Simulation summary

| crystal | case | functional | remark | E_B(C 1s) (adsorbate-free surface E_vac = 0, calibrated to one experimental line) [eV] |
|---|---|---|---|---|
| α-cristobalite SiO2(101) surface with 4.9 single silanol groups per nm² | C atom (in C8H17N2Ni; bonded to H, N and 2 C; C-N 1.46 Å, C-C 1.52 to 1.53 Å) of the adsorbed product of the step O-H* + Ni(iPr-amd)2 → O-Ni(iPr-amd)* + HiPr-amd (iPr-amd = N,N'-diisopropylacetamidinato), θ = 0.61 nm⁻² | HSE06 ΔSCF on r2SCAN+rVV10 geometries | its lab check passed, but had no case like this; the product may have lower forms | 291.90 |
| bare m-HfO2(001) surface | C atom (in C5HF6O2; bonded to H and 2 C) of reacted hexafluoroacetylacetone (enol) (split into C5HF6O2 (on Hf and O) and H (on O)), θ = 0.95 nm⁻² | HSE06 ΔSCF on r2SCAN+rVV10 geometries | its lab check passed, but had no case like this; the surface is metastable, as it has a lower form; other products may be lower | 289.55 |